Computed values

compound & space group & functional & remark & result \\
\hline
(01-15) trigonal InSbSe surface & P3m1 & r2SCAN & perhaps lowered by a distortion & surface energy 0.4 J/m^2 \\
monoclinic Ba$_2$Sr$_6$Hf$_2$Sn$_2$O$_{14}$SeS & C2 & r2SCAN & - & net magnetization 0.0 μB/atom \\